Computed values

- MoCo8 (space group I4/mmm): r2SCAN real part of the dielectric constant at a wavelength of 633 nm -3.5, absorptive part ε2 of the complex permittivity for 633 nm light 34
- MgZnGeO4 (space group P4122): r2SCAN n(Zn 3d) per atom summed over filled states 9.9, zinc 3d band centre (filled states only, valence band top at zero) -4.20 eV, n(Ge 4s) per atom summed over filled states 0.5, germanium 4s band centre (filled states only, valence band top at zero) -7.56 eV, n(Ge 4p) per atom summed over filled states 1.0, germanium 4p band centre (filled states only, valence band top at zero) -4.42 eV
- MgTa3Ru4 (space group I4/mmm): r2SCAN stiffness matrix element C11 392 GPa, stiffness matrix element C12 166 GPa, stiffness matrix element C13 165 GPa, stiffness matrix element C33 406 GPa, stiffness matrix element C44 113 GPa, stiffness matrix element C66 108 GPa
- CsTlMgBr4 (space group P21/m): r2SCAN+rVV10 n(Cs 5p) per atom summed over filled states 6.0, cesium 5p band centre (filled states only, valence band top at zero) -6.85 eV, n(Tl 6s) per atom summed over filled states 2.0, thallium 6s band centre (filled states only, valence band top at zero) -3.37 eV, n(Tl 6p) per atom summed over filled states 0.8, n(Br 4p) per atom summed over filled states 5.6
- Y5SnS5 (space group C2/m): r2SCAN+rVV10 R(450 nm) 22 %, R(550 nm) 24 %, R(633 nm) 28 %, R(650 nm) 28 %
- Rb6NpO6 (space group R-3): r2SCAN+U formation energy -2.05 eV per atom
- LiSr2ReO6 (space group I4/m): r2SCAN electric field gradient Vzz at Li 0.016 ×10²¹ V/m², electric field gradient asymmetry η at the lithium nucleus 0.00, magnitude of e²qQ/h at the Li site 0.016 MHz, highest-frequency Li NQR line 0.008 MHz, electric field gradient Vzz at Sr -4.14 ×10²¹ V/m², electric field gradient asymmetry η at the strontium nucleus 0.00
- Ca2YRh (space group Amm2): r2SCAN+rVV10 unscreened intraband plasma energy 3.09 eV, unscreened plasma energy (minimum over polarisation directions) 2.63 eV, energy of the lowest plasmon mode 9.99 eV, quasi-static Q_LSPR (−ε1/ε2) at 633 nm 0.35, αs (opaque sample) 41 %, visible light transmission (VLT) through a 10 nm film 40 %
- NaH2AsO4·H2O (space group P21/m): r2SCAN+rVV10 electric field gradient Vzz at Na 0.69 ×10²¹ V/m², electric field gradient asymmetry η at the sodium nucleus 0.86, magnitude of e²qQ/h at the Na site 1.73 MHz, highest-frequency Na NQR line 0.968 MHz, electric field gradient Vzz at As -9.55 ×10²¹ V/m², electric field gradient asymmetry η at the arsenic nucleus 0.40
- K2Cu2AuI6 (space group C2/m): r2SCAN+rVV10 formation energy -0.63 eV per atom
- Ba3SrNb2O9 (space group P-3m1): r2SCAN electron DOS mass mde 2.5 m₀, 300 K effective density of conduction-band states NC 9.9e+19 per cm³, spacing of the two lowest CBs 0.03 eV, hole effective mass 3.4 m₀, hole DOS effective mass 4.5 m₀, effective DOS Nv (T = 300 K) 2.4e+20 per cm³
- BiTaO4 (space group P-1): r2SCAN stiffness matrix element C24 -3.0 GPa, stiffness matrix element C25 -3.8 GPa, stiffness matrix element C26 4.9 GPa, stiffness matrix element C34 -12.6 GPa, stiffness matrix element C35 9.3 GPa, stiffness matrix element C36 -8.4 GPa